formula & space group & system & theory & remark & result \\
\hline
Ni$_{2}$Si & Pnma, #62 & niobium replacing silicon, chemical potentials bounded by the elemental phases or spontaneous vacancy formation, competing compounds not considered & DFT (r2SCAN) & not checked against measurements & solution energy (Ni-rich, Nb from bulk Nb) 0.28 eV; solution energy (Si-rich, Nb from bulk Nb) 1.86 eV \\
otherwise H-covered Si(001)-2×1 & - & reaction Ga(CH3)2* + H* → GaCH3* + CH4(g) (elimination from an adsorbed fragment; the group's CH3 leaves with the other site's H, and its Ga atom bonds to that site) at neighbouring atoms of two dimers in one row (Si-Ga(CH3)2 and Si-H), 2.36 nm² cell & HSE06-D3(BJ)//r2SCAN+rVV10 & its k-points omit Γ, so the gap may be too wide & calculated gap of the thin slab with its surface states (before the step) 2.40 eV; highest occupied level of the slab (before the step, relative to vacuum) -5.49 eV; lowest unoccupied level of the slab (before the step, relative to vacuum) -3.08 eV; calculated gap of the thin slab with its surface states (at the transition state) 2.20 eV; calculated gap of the thin slab with its surface states (after the step, with any gaseous product gone) 2.36 eV; highest occupied level of the slab (after the step, with any gaseous product gone, relative to vacuum) -5.47 eV \\
α-cristobalite SiO2(101) with 4.9 NH2 per nm² & - & band of the Si-N stretch of NH2 bonded to Hf and Si (2 modes per cell) at the reacting site after the step N-H* + HfCl4 → N-HfCl3* + HCl, 1.6 nm² cell & HSE06-D3(BJ) & one of several forms of this termination; the product may have lower forms & mean length of the stretching bonds 1.740 Å \\
RuSi & Pm$\bar{3}$m, #221 & vacancy-mediated gold diffusion, on the Si sublattice, in a pair with one Si vacancy & RPBE on r2SCAN geometries & the same calculation in r2SCAN missed its lab check; may not be converged with the cell's size & activation energy of diffusion at a fixed vacancy concentration 2.00 eV \\
pyridine adsorbed on fluorinated hexagonal La2O3(0001), with 15.0 F per nm² & - & molecular adsorption, coverage 0.83 nm⁻² & r2SCAN+rVV10 & one of several forms of this termination; the surface is metastable, as it has a lower form & net Bader charge on the adsorbate 0.08 e; vacuum level shift on adsorption -1.17 eV \\
single Pb atom on unsupported 1H-phase WSe$_{2}$ monolayer with a pore left by removing one W and its full shell of six Se & - & - & r2SCAN+rVV10 & not checked against measurements; the empty opening is metastable; the atom falls into the opening, which then holds it; leaving the opening costs more & barrier to pass through the sheet from where it lands 0.00 eV \\
Mn occupying an interfacial Si site in the coherent C54 TiSi$_{2}$(001)/O-terminated α-quartz SiO$_{2}$(0001) heterostructure & - & 1 solute per 0.59 nm², 1:1 surface-cell coincidence, twist 0.1°, SiO$_{2}$ strain -2.9% and -3.4%, axes set so that a < b < c & DFT (r2SCAN) & not checked against measurements; an idealized interface, with no sites tried inside the SiO2 & segregation energy from a substitutional site in bulk TiSi2 (negative if bound) (most stable site) -1.58 eV \\
gaseous HfH & - & name: hafnium monohydride & B2GP-PLYP-D3(BJ)//ωB97X-D3(BJ) & this method's mean absolute error is over its lab check's limit & adiabatic electron affinity 0.23 eV \\
monoclinic ZrO$_{2}$ & P2$_{1}$/c, #14 & germanium replacing zirconium neighboring hafnium replacing zirconium, defect charge of 0 & DFT (r2SCAN) & - & Bader charge of Zr (one atom 4.4 Å from the defect's centre) 2.67 e; Bader charge of Zr (one atom 4.6 Å from the defect's centre) 2.66 e; Bader charge of Zr (one atom 5.3 Å from the defect's centre) 2.67 e \\
WSi$_{2}$ & I4/mmm, #139 & interstitial carbon atom, most stable configuration, C chemical potential from CH$_{4}$ (reactant) and H$_{2}$ (product) & r2SCAN+rVV10 on rescaled r2SCAN geometries & not checked against measurements & solution energy (without zero-point energy) 6.01 eV; solution energy (with zero-point energy from r2SCAN) 5.47 eV \\
zinc-blende ZnS & F$\bar{4}$3m, #216 & phosphorus replacing sulfur, M$_{tot}$ = 0 μ_B at q = +3, M$_{tot}$ = 1 μ_B at q = +2 & hybrid DFT (HSE06) & it has rearranged away from the named sites; one charge is never the lowest (negative U); one vibration describes it poorly; from an extrapolated curve; such values missed their lab check & Huang Rhys factor (charge +3, from the geometry of charge +2) 36 \\
β-Ga$_{2}$O$_{3}$ & C2/m, #12 & calcium replacing gallium neighboring a gallium vacancy defect, Ga sites: CN = 4 to O, d$_{avg}$ = 1.84 Å, and CN = 4 to O, d$_{avg}$ = 1.84 Å, M = 3 μB (q = +3), 4 μB (q = +2) & hybrid DFT (HSE06) & it has rearranged away from the named sites; the same atoms are lower as another defect; the spin is unsure; one charge is never the lowest (negative U); one vibration describes it poorly; from an extrapolated curve; such values missed their lab check & Huang Rhys factor (charge +3, from the geometry of charge +2) 35; Huang Rhys factor (charge +2, from the geometry of charge +3) 150 \\